Within GGA-PBEsol, the band of the Si-O stretch of OH bonded to Si (mixed with the bend of OH bonded to Si; motion of the slab's own bonds; 8 modes per cell) at the reacting site before the step O-H* + HfBr4 → O-HfBr3* + HBr on α-cristobalite SiO2(101) with 4.9 single silanols per nm² (1.6 nm² cell) is found to have an average length of the bonds undergoing the stretching vibration of 1.641 angstrom.